Task: estimate the DFT (r2SCAN) result for PtIrTiMg (#119).
Answer: formation energy -0.89 eV per atom

Task: estimate the PBE0 result for ordered Hg0.2Zn0.8S0.4Te0.6 (#8).
Answer: calculated largest spacing between adjacent energy levels near the Fermi level 1.886 eV and calculated ε(lowest unoccupied) − ε(highest occupied) 1.886 eV

Q: What does hybrid DFT (HSE06) give for the (1 0 0) face of GaNa4I5 (#12) (13.1 Å thick)?
A: The calculated lowest direct band-gap energy E_dir is 3.672 eV.

Q: What does DFT (PBEsol) give for a neutral sulfur vacancy (V_{S}) (site 3 of 6) in Zn4CdMgS6 (#156) (36-atom cell, chemical potentials of the pure elements)?
A: The E_form is 3.80 eV.

Task: estimate the SOGGA result for the (1 1 0) face of gallium (Ga) (#63) (7.9 Å thick).
Answer: average DOS within approximately ±0.4 eV of the Fermi level 0.359 states/eV per atom

Task: estimate the OFR2 result for germanium on the indium site (Ge_{In}) in InMg3 (#194) (1 out of 12).
Answer: average DOS within approximately ±0.4 eV of the Fermi level 0.427 states/eV per atom

Task: estimate the BEEF-vdW result for Al2BiTiO6 (#146).
Answer: average DOS within approximately ±0.4 eV of the Fermi level 0.379 states/eV per atom, spin polarization near E_F 99.23 % and maximum local spin moment 0.872 Bohr magnetons

Task: estimate the DFT (PBEsol) result for tungsten on the niobium site (W_{Nb}) in AlV2Nb (#225) (1 out of 8).
Answer: unit-cell edge length a 6.170 Å, average distance from the dopant site to its 8 nearest neighbors 2.636 Å and ΔV_atom/V_atom -0.789 %

Q: What does DFT (PBEsol) give for gallium on the tungsten site (Ga_{W}) in hP12-tungsten diboride (1 out of 16)?
A: The ΔE_sub is 3.13 eV.

Task: estimate the MGGAC result for the (1 0 0) face of Zn2AgMg (#119) (6.1 Å thick) (remark: doubtful: the cell's symmetry or starting geometry may have kept it from a lower structure).
Answer: work function φ 4.09 eV

Task: estimate the DFT (r2SCAN) result for lead on the indium site (Pb_{In}) in InPdZrLi (#216) (1 out of 8).
Answer: ΔE_sub 0.84 eV

Q: What does hybrid DFT (HSE06) give for Na substituting for Sn in Ca2SnO4 (Pbam) (1 in 4) (remark: doubtful: it includes the strain energy of another functional's geometry)?
A: The ΔE_sub is 7.41 eV.

Task: estimate the r2SCAN+SOC result for the (10-10) face of PtPdGe (#186) (7.1 Å thick).
Answer: average DOS within approximately ±0.2 eV of the Fermi level 0.496 states/eV per atom

Task: estimate the PBEsol+DMFT result for Ni2AuSn2Sb2 (R-3m).
Answer: calculated band gap E_g 0.00 eV

Q: What does optB88-vdW give for a neutral platinum vacancy (V_{Pt}) in InPdPtY (#186) (supercell of 32 atoms)?
A: The average DOS within approximately ±0.4 eV of the Fermi level is 0.533 states/eV per atom.

Task: estimate the DFT (r2SCAN) result for a neutral Co vacancy (next to 12 Co) in Co4Cu (I4/mmm) (25-atom cell, Cu-rich).
Answer: E_form 1.90 eV

Task: estimate the DFT (r2SCAN) result for a (11-20) film of Sc2Ag2C (about 10 Å thick (on the ordered crystal's own axes), with Hf for the outermost Sc).
Answer: work function φ 3.57 eV

Task: estimate the DFT (PBEsol) result for ZnVO3 (Cmcm).
Answer: volume 13.8 Å³ per atom

Task: estimate the GAM result for a neutral silver vacancy (V_{Ag}) (site 4 of 4) in CuAg7 (#2) (supercell of 24 atoms) (remark: doubtful: the k-mesh, or the interpolation on it, may be too coarse).
Answer: average DOS within approximately ±0.4 eV of the Fermi level 0.255 states/eV per atom

Task: estimate the DFT (r2SCAN) result for a neutral Ti-on-As antisite (9-fold site) in Zr3Ti4As4 (Immm) (33-atom cell).
Answer: average DOS within approximately ±0.4 eV of the Fermi level 0.673 states/eV per atom

Q: What does DFT (r2SCAN) give for a neutral platinum antisite on the copper site (Pt_{Cu}) (next to 8 Cu, 1 Ni and 3 Pt) in Cu6NiPt (#12) (supercell of 32 atoms)?
A: The mean outward displacement of first-shell atoms from the defect site is 0.037 Å and the maximum atomic displacement in the host lattice is 0.081 Å.

Task: estimate the optB88-vdW result for an atomically thin sheet of palladium selenite (PdSeO3) (#12) (2L).
Answer: reciprocal of the direction-averaged inverse hole effective mass 1.731 m0

Q: What does rSCAN give for Si6CSn3Ge2 (#5) (remark: doubtful: it includes the strain energy of another functional's geometry)?
A: The formation energy referenced to the C2 phases of Si6CGe5 and Si6CSn5 is 57.30 meV/atom.

Task: estimate the DFT (PBEsol) result for bismuth on the zinc site (Bi_{Zn}) (site 2 of 2) in cation-ordered wurtzite WZn3N4 (1 out of 12).
Answer: cell spin magnetic moment 0.973 Bohr magnetons and maximum local spin moment 0.103 Bohr magnetons

Q: What does evGW0@r2SCAN give for an atomically thin sheet of TeSe2 (#5) (3L)?
A: The calculated band gap E_g is 2.29 eV.

Task: estimate the DFT (PBEsol) result for ordered Ga6Te1.5Se1.5S2 (#10).
Answer: formation energy -0.33 eV per atom

Q: What does DFT (LDA) give for the (1 0 0) face of D022 Ni3Ta (5.4 Å thick)?
A: The work function φ is 4.82 eV.

Task: estimate the DFT (PBEsol) result for tellurium on the arsenic site (Te_{As}) (site 1 of 2) in Al7P5As2 (#160) (1 out of 8).
Answer: ΔE_sub 1.02 eV

Task: estimate the DFT (r2SCAN) result for the (1 0 0) face of Al4Ni2Co3Ru3 (#10) (12.1 Å thick).
Answer: net spin moment 0.44 μB per atom

Q: What does DD-RSH-CAM give for a neutral native radium interstitial (Ra_{i}) in SrRaBr4 (#166) (supercell of 24 atoms)?
A: The calculated largest spacing between adjacent energy levels near the Fermi level is 5.139 eV, the calculated ε(lowest unoccupied) − ε(highest occupied) is 1.051 eV, the cell spin magnetic moment is 2 Bohr magnetons and the maximum local spin moment is 0.261 Bohr magnetons.

Q: What does r2SCAN+D3(BJ) give for a neutral tantalum vacancy (V_{Ta}) (site 2 of 2) in ordered Zr1.5Ti1.5TaSi4 (#6) (supercell of 32 atoms)?
A: The average DOS within approximately ±0.4 eV of the Fermi level is 0.385 states/eV per atom.

Task: estimate the DFT (PBEsol) result for sulfur on the chlorine site (S_{Cl}) in a sheet of tungsten(VI) dichloride dioxide (WO2Cl2) (12.5% S doping).
Answer: cell spin magnetic moment 1 Bohr magnetons and maximum local spin moment 0.376 Bohr magnetons